| Crystal | Space group | Theory | Result |
|---|---|---|---|
| LaGaSi | Pmma, #51 | r²SCAN | bulk resistivity times mean free path along the axis where the product is largest 59.3 ×10⁻¹⁶ Ω m² |
| YZrSb | P4/nmm | r2SCAN+rVV10 | bulk resistivity times mean free path along the axis where the product is largest 42.9 ×10⁻¹⁶ Ω m²; degree of spin polarization of the current 22 % |
| Sc3RuZn2 | Cmmm, #65 | r²SCAN | bulk resistivity times mean free path along the axis where the product is largest 31.2 ×10⁻¹⁶ Ω m² |
| SrZnP | Pnma, #62 | r²SCAN | bulk resistivity times mean free path along the axis where the product is largest 101 ×10⁻¹⁶ Ω m² |
| BaLa4S6 | Cmcm, #63 | r2SCAN+rVV10 | bulk resistivity times mean free path along the axis where the product is largest 607 ×10⁻¹⁶ Ω m² |
| LaHf4N6 | Cmcm | r²SCAN | bulk resistivity times mean free path along the axis where the product is largest 98.7 ×10⁻¹⁶ Ω m² |
| La3Pd7As4 | C2/m, #12 | r²SCAN | bulk resistivity times mean free path along the axis where the product is largest 67.2 ×10⁻¹⁶ Ω m² |
| La3Y4 | I4/mmm | r²SCAN | bulk resistivity times mean free path along the axis where the product is largest 217 ×10⁻¹⁶ Ω m² |
| BaMgZn4Al2 | R-3m, #166 | r²SCAN | bulk resistivity times mean free path along the axis where the product is largest 32.9 ×10⁻¹⁶ Ω m² |
| Ti3Nb3Si2 | R32, #155 | r²SCAN | bulk resistivity times mean free path along the axis where the product is largest 11.5 ×10⁻¹⁶ Ω m²; degree of spin polarization of the current 11 % |
| Hf2IrCu | P21/m, #11 | r²SCAN | bulk resistivity times mean free path along the axis where the product is largest 21.9 ×10⁻¹⁶ Ω m² |
| ScTi2In | Ama2 | r²SCAN | bulk resistivity times mean free path along the axis where the product is largest 44.6 ×10⁻¹⁶ Ω m²; degree of spin polarization of the current 5 % |
| Hf2Fe5AlB2 | P4/mbm, #127 | r²SCAN | bulk resistivity times mean free path along the axis where the product is largest 37.9 ×10⁻¹⁶ Ω m²; degree of spin polarization of the current 44 % |
| HfPd4Zn3 | Pmma, #51 | r²SCAN | bulk resistivity times mean free path along the axis where the product is largest 38.9 ×10⁻¹⁶ Ω m² |
| WMo4Al | C2/m | r²SCAN | bulk resistivity times mean free path along the axis where the product is largest 17.2 ×10⁻¹⁶ Ω m² |
| SrLaMgIn | P4mm, #99 | r²SCAN | bulk resistivity times mean free path along the axis where the product is largest 33.4 ×10⁻¹⁶ Ω m² |
| SrPt4ZnSb | R-3, #148 | r²SCAN | bulk resistivity times mean free path along the axis where the product is largest 51.8 ×10⁻¹⁶ Ω m² |
| Li2BaIn2Sn2 | R-3m, #166 | r²SCAN | bulk resistivity times mean free path along the axis where the product is largest 188 ×10⁻¹⁶ Ω m² |
| CoTi4S8 | C2/m | r²SCAN | bulk resistivity times mean free path along the axis where the product is largest 85.3 ×10⁻¹⁶ Ω m²; degree of spin polarization of the current -27 % |
| Pd3Bi2As2 | P21/c, #14 | r²SCAN | bulk resistivity times mean free path along the axis where the product is largest 20.8 ×10⁻¹⁶ Ω m² |
| Zr3PtP | Cmcm, #63 | r²SCAN | bulk resistivity times mean free path along the axis where the product is largest 37.2 ×10⁻¹⁶ Ω m² |
| Au2SnSb | P4/mmm, #123 | r²SCAN | bulk resistivity times mean free path along the axis where the product is largest 8.33 ×10⁻¹⁶ Ω m² |
| BaMg2In | P4/nmm, #129 | r²SCAN | bulk resistivity times mean free path along the axis where the product is largest 52.7 ×10⁻¹⁶ Ω m² |
| Ti6AuC4 | Cmcm, #63 | r²SCAN | bulk resistivity times mean free path along the axis where the product is largest 46.9 ×10⁻¹⁶ Ω m² |